Computed values

formula	symmetry	system	theory	remark	result
gas-phase ligand exchange ScCl3 + Si(CH3)3(N(CH3)2) → Sc(N(CH3)2)Cl2 + SiCl(CH3)3	-	-	transition-state theory with Eckart tunneling on ωB97M-V//ωB97X-D3(BJ)	not checked against measurements; overstated, as the saddle lies below the reactants; the pair may be trapped as a complex	log10(k_∞/k_coll) at 100 °C -8.2; log10(k_∞/k_coll) at 200 °C -7.9; log10(k_∞/k_coll) at 300 °C -7.7; log10(k_∞/k_coll) at 400 °C -7.6
amorphous gallium-zinc oxide (5:1 Ga:Zn)	-	O atom (bonded to 3 Ga; 3.18 Å from the defect) at interstitial H (charge +1; as a hydroxyl; nearest metals Ga at 2.4 Å, Ga at 2.5 Å, Ga at 2.9 Å, Ga at 3.1 Å and Zn at 3.3 Å)	r2SCAN	such values missed their lab check; a learned potential made the glass	¹⁷O QCC (C_Q) 4.47 MHz; asymmetry parameter of the nuclear quadrupole interaction 0.59
4H-SiC	No. 186	complex formed by a B atom occupying a Si lattice site and a Mg atom occupying a Si lattice site (BSi–MgSi), in its lowest form at each charge	HSE06	the spin is unsure; not checked against measurements	(0/-1) charge transition level above the VBM at -1.5% hydrostatic volume change 0.672 eV; (0/-1) charge transition level above the VBM at +1.5% hydrostatic volume change 0.666 eV; ε(0/-1) − E_VBM at -2% biaxial (001) strain 0.503 eV; ε(0/-1) − E_VBM at +2% biaxial (001) strain 0.631 eV; ε(0/-1) − E_VBM for the lowest-energy orientation under [100] uniaxial stress at -1% strain 0.584 eV; ε(0/-1) − E_VBM for the lowest-energy orientation under [100] uniaxial stress at +1% strain 0.649 eV
ZnO	-	Na interstitial (Na_i), charge +1	HSE06 (partly with r2SCAN force constants) + T-matrix	not checked against measurements; the defect's scattering is probably a little low; a charged defect's resonance can depend on the cell's size	lowest frequency of resonant phonon scattering, identified from phase shifts, sharp or broad 2.7 THz
InP(110) clean surface	-	reaction Mg (adatom) + In (top layer) → Mg (top layer) + In (adatom) (incorporation of an adatom), 1.47 nm² cell	r2SCAN+rVV10	-	q_Bader(Mg adatom) 1.42 e; Bader charge of the Mg atom in the top layer 1.59 e
amorphous Co50Ta50	-	melt-quenched, begun with parallel moments, atoms at rest	PBEsol + Kubo-Greenwood	this method missed its lab check on glasses; a learned potential made the glass	ρ_0↑ with ↑ parallel to the starting moments 280 μΩ-cm; ρ_0↓ with ↓ antiparallel to the starting moments 290 μΩ-cm
heavily sulfur-doped GaP (F-43m, 1.5×10²¹ dopant atoms/cm³ on 6.25% of the phosphorus sites)	-	periodic array of neutral dopants, at the undoped r2SCAN lattice, no spin-orbit coupling	HSE06 on r2SCAN geometries	this method missed its lab check	computed doping-induced band gap change between the host-like band edges -0.018 eV
amorphous gallium-zinc oxide (1:1 Ga:Zn)	-	Ga atom (neighbours O at 1.84, 1.90 and 1.90 Å; H at 1.59 Å; nearest metal Ga at 2.95 Å; 1.59 Å from the defect) at an O vacancy holding one H (charge +1; as H on metal; the missing O was bonded to 1 Ga and 3 Zn; nearest metals Ga at 1.9 Å, Zn at 2.1 Å, Zn at 2.7 Å, Ga at 2.8 Å and Zn at 3.1 Å)	LAK ΔSCF on r2SCAN geometries	not checked against measurements; a learned potential made the glass; without the cell's charged background, about 0.2 eV higher per unit of positive charge	Ga 2p chemical shift in binding energy, referenced to the average of all Ga sites in the defect-free film 0.56 eV
O-deficient site (V_O) with 2 H added, close to the monoclinic HfO2(001)/a-SiO2 interface	-	6.2 Å into the amorphous SiO2 from interface 1	r2SCAN	one site in one model; the passivant doesn't stay bonded at the defect; includes a wider rearrangement of the stack; an unsure charge correction; the same calculation in HSE06 missed its lab check	CTL (+4/0) relative to the m-HfO2 VBM 2.27 eV
amorphous indium-gallium oxide (1:2 In:Ga)	-	In atom (bonded to 5 O; 3.17 Å from the defect) at interstitial H (charge -1; as H on metal; nearest metals Ga at 1.6 Å, Ga at 2.0 Å, Ga at 2.9 Å, Ga at 3.0 Å and In at 3.1 Å)	r2SCAN	such values missed their lab check, which had only other elements; a learned potential made the glass; usually not the lowest form at this charge	C_Q(¹¹⁵In) -199 MHz; asymmetry parameter of the nuclear quadrupole interaction 0.89
amorphous phase of Si2N2O	-	reaction Si-N + CH3OH → Si-OCH3 + H-N of one molecule with one Si-N bond, at one 1.69 Å bond picked as typical, with the attacked Si bonded to 1 O and 3 N, and the leaving N to 3 Si at angles of 90° and 156° to the bond	rev-vdW-DF2 on r2SCAN+rVV10 geometries	barely checked against measurements; a learned potential made the glass; probably about 0.2 eV too low, to judge by coupled cluster on molecules; the attacked bond doesn't fully break	transition-state energy relative to the gas-phase molecule and pristine glass 3.31 eV
LiNbO3-type TaLiO3	-	Cu atom occupying a Ta lattice site (CuTa)	DD-RSH-CAM	a further charge may be stable; the carriers may be the host's own; a charge may not be stable; this method missed its lab check	maximum stable charge state 4 e